First-principles data

compound, system, method, remark, isotropic ²⁹Si hyperfine coupling a [MHz], axial ²⁹Si hyperfine coupling b (A∥ = a + 2b) [MHz]
silicon, "substitutional Ge adjacent to substitutional Zn (GeSi–ZnSi), charge +1, spin 3/2, about C3v symmetry, nucleus: Si with 4 Si at 2.36 Å, 5.95 Å from the atom with the most spin, mean of 6 alike", DD-PBE0 on HSE06 geometries, the ground state is unsure; probably depends on the cell's size; sensitive to the k-mesh; the isotropic part lacks core polarization, -2.19, -1.44